Calculated properties

| Formula | Space group | Functional | Result |
|---|---|---|---|
| orthorhombic Sc$_{4}$GaGeN | Cmcm | r²SCAN | ⟨q$_{Bader}$⟩(Sc) 1.56 e; ⟨q$_{Bader}$⟩(Ga) -2.14 e; ⟨q$_{Bader}$⟩(Ge) -2.15 e; ⟨q$_{Bader}$⟩(N) -1.97 e |
| monoclinic EuAmZrVO$_{6}$ | Cm | r2SCAN+U | ⟨q$_{Bader}$⟩(Eu) 1.77 e; ⟨q$_{Bader}$⟩(Am) 1.89 e; ⟨q$_{Bader}$⟩(Zr) 2.59 e; ⟨q$_{Bader}$⟩(V) 1.98 e; ⟨q$_{Bader}$⟩(O) -1.37 e |
| trigonal Cs$_{2}$LiNiBr$_{6}$ | P$\bar{3}$m1 | r2SCAN+U+rVV10 | ⟨q$_{Bader}$⟩(Cs) 0.85 e; ⟨q$_{Bader}$⟩(Li) 0.90 e; ⟨q$_{Bader}$⟩(Ni) 0.99 e; ⟨q$_{Bader}$⟩(Br) -0.60 e |
| tetragonal Ni$_{12}$SiAs$_{3}$ | P4/mmm | r²SCAN | ⟨q$_{Bader}$⟩(Ni) 0.01 e; ⟨q$_{Bader}$⟩(Si) 0.44 e; ⟨q$_{Bader}$⟩(As) -0.17 e |